We ran r2SCAN+rVV10 on amorphous Si0.85B0.15O1.93 (remark: a learned potential made the glass) and found that its ρ is 2.126 g/cm^3, its modulus of elasticity in tension is 53.600 GPa, its average number of nearest neighbors per cation is 3.848, its bond length (mean) is 1.591 Å and its formation energy E_f is -2.917 eV atom⁻¹. We ran r²SCAN on amorphous Fe0.71Cr0.1Co0.05B0.14 (remark: a learned potential made the glass) and found that its ρ is 7.386 g/cm^3, its mean coordination is 12.42, its bond length (mean) is 2.519 Å and its formation energy E_f is 0.112 eV atom⁻¹. When amorphous B0.65Al0.35O1.5 is calculated with r2SCAN+rVV10 (remark: a learned potential made the glass), the ρ is 2.22 g/cm^3. When amorphous Ge18Se82 is calculated with r2SCAN+rVV10 (remark: a learned potential made the glass), the ρ is 4.201 g/cm^3, the modulus of elasticity in tension is 13.467 GPa, the mean coordination is 2.360, the bond length (mean) is 2.373 Å and the formation energy E_f is -0.075 eV atom⁻¹. We ran r2SCAN+rVV10 on amorphous Ge0.18Sb0.2Se0.62 (remark: a learned potential made the glass) and found that its ρ is 4.71 g/cm^3. When amorphous Sb0.33Se0.67 is calculated with r2SCAN+rVV10 (remark: a learned potential made the glass), the ρ is 5.11 g/cm^3. We ran r²SCAN on amorphous Mo66Ta21Au13 (remark: a learned potential made the glass) and found that its ρ is 12.531 g/cm^3, its mean coordination is 12.687, its bond length (mean) is 2.905 Å and its formation energy E_f is 0.254 eV atom⁻¹. When amorphous Ti0.83Pb0.17O1.83 is calculated with r2SCAN+rVV10 (remark: a learned potential made the glass), the ρ is 4.896 g/cm^3, the modulus of elasticity in tension is 94.395 GPa, the average number of nearest neighbors per cation is 5.790, the bond length (mean) is 2.078 Å and the formation energy E_f is -3.072 eV atom⁻¹. We ran r²SCAN on amorphous Fe0.68Co0.09P0.23 (remark: a learned potential made the glass) and found that its ρ is 7.17 g/cm^3. We ran r2SCAN+rVV10 on amorphous Ge0.29Si0.13Te0.42Se0.16 (remark: a learned potential made the glass) and found that its ρ is 4.76 g/cm^3. When amorphous La45Al39Hf16 oxide is calculated with r2SCAN+rVV10 (remark: a learned potential made the glass), the ρ is 5.80 g/cm^3. When amorphous Ge26Ag7Se45Te22 is calculated with r2SCAN+rVV10 (remark: a learned potential made the glass), the ρ is 5.03 g/cm^3.